Li2PtO3 (C2/m) | r2SCAN meta-GGA | phonon free energy Fph(50 K): 68 meV/atom | phonon free energy Fph(100 K): 67 meV/atom | phonon free energy Fph(200 K): 60 meV/atom | phonon free energy Fph(298 K): 45 meV/atom | phonon free energy Fph(600 K): -34 meV/atom | phonon free energy Fph(1000 K): -196 meV/atom
BiSbF8 (No. 11) | r2SCAN+rVV10 | energy above the ground-state hull: 0.0 meV/atom | E_coh: 3.80 eV/atom | density: 5.61 g/cc | formation enthalpy with spin-orbit coupling: -2.494 eV/atom
defect chalcopyrite zinc indium selenide | r2SCAN+rVV10 | average on-site harmonic force constant for zinc: 95 N/m | average on-site harmonic force constant for indium: 143 N/m | average on-site harmonic force constant for selenium: 121 N/m
CuAl2Cl8 (copper(II) tetrachloroaluminate) (No. 14) | r2SCAN+rVV10 | average on-site harmonic force constant for copper: 117 N/m | average on-site harmonic force constant for aluminum: 262 N/m | average on-site harmonic force constant for chlorine: 102 N/m